Simulation summary

FePd (iron palladium) in R-3m, (11-20) surface plane, 8.0 Å slab / DFT (PBEsol) (remark: doubtful: differences from other cells or methods may come from unequal k-meshes, smearings or other settings) / largest local magnetic moment (spin contribution) 3.041 Bohr magnetons
ZrVF6 in I4/mmm / LDA+U / largest local magnetic moment (spin contribution) 2.658 Bohr magnetons
GaAlAs2 in P3m1, neutral As-on-Ga antisite (site 1 of 3), 48-atom cell / DFT (PBE) / largest local magnetic moment (spin contribution) 0.001 Bohr magnetons
InGa2Al3N6 in Cm, nitrogen-site carbon (C_N) (next to 1 Al, 1 Ga and 2 In), 1 out of 18 / r2SCAN meta-GGA / largest local magnetic moment (spin contribution) 0.316 Bohr magnetons